Relaxed structures from a DFT study of these cases:
- the reaction Hf* + 4 Cl* → Hf vacancy + HfCl4(g) at a top Hf atom (originally bonded to 4 O and 3 Cl) on chlorinated monoclinic HfO2(-111), with 9.2 Cl per nm²
- the reaction Hf* + 4 Cl* + SMe2(g) → Hf vacancy + HfCl4(SMe2)(g) at a top Hf atom (originally bonded to 4 O and 3 Cl) on chlorinated monoclinic HfO2(-111), with 9.2 Cl per nm²

They can include metastable forms and reference structures, such as a clean host or a free molecule. Learned potentials proposed many of the starting structures, and made any amorphous part.

A molecule (C2Cl4H6HfS), relaxed in r2SCAN+rVV10:
14
C2Cl4H6HfS
Hf 0.196 -2.001 0.72
Cl -0.614 -2.76 -1.337
Cl 0.009 -3.982 1.931
Cl -1.254 -0.671 1.982
Cl 2.482 -1.612 1.017
S 0.517 0.287 -0.82
C 0.97 1.606 0.321
C -1.139 0.821 -1.284
H 0.24 1.672 1.126
H 1.947 1.353 0.727
H 1.031 2.545 -0.226
H -1.072 1.763 -1.825
H -1.762 0.926 -0.397
H -1.55 0.053 -1.936
